Calculated properties

TaW5Nb2 [I4/mmm, No. 139]; DFT-HSE06; enthalpy of formation -0.07 eV atom⁻¹
Co2SiGe2 [P-3m1]; BLYP; enthalpy of formation 0.06 eV atom⁻¹
IrPd3 [Pm-3m, No. 221]; WC; enthalpy of formation 0.14 eV atom⁻¹
ordered Sn0.5Ge2.5Pb2 [R3m, No. 160]; PET-MAD-S 1.6 (machine-learned potential); enthalpy of formation 0.19 eV atom⁻¹